compound	symmetry	system	method	surface energy σ [J m⁻²]
Ta2VC3	I4/mmm	(110) surface, 6.5 Å film	PBEsol	1.71